First-principles data

CH3C adlayer on the Pt(111) surface, 1.29 nm² cell / rev-vdW-DF2 / electron work function at a surface coverage of 6.2 nm⁻²: 3.62 eV / Δq_Bader per adsorbate (mean, negative for electron gain) at 6.2 nm⁻²: -0.11 e / electron work function at a surface coverage of 7.8 nm⁻²: 3.35 eV / Δq_Bader per adsorbate (mean, negative for electron gain) at 7.8 nm⁻²: -0.14 e / electron work function at a surface coverage of 8.6 nm⁻²: 3.29 eV / Δq_Bader per adsorbate (mean, negative for electron gain) at 8.6 nm⁻²: -0.15 e
La-Nb co-doped m-HfO2 (P21/c), 6.25 cat% La and 6.25 cat% Nb, clamped to the polar phase's (001) plane at 0% biaxial strain, in its own lowest orientation, one quasi-random Hf28La2Nb2O64 cell / HSE06 on r2SCAN+rVV10 geometries (remark: not checked against measurements) / theoretical VBM–CBM gap (counting any defect levels): 4.56 eV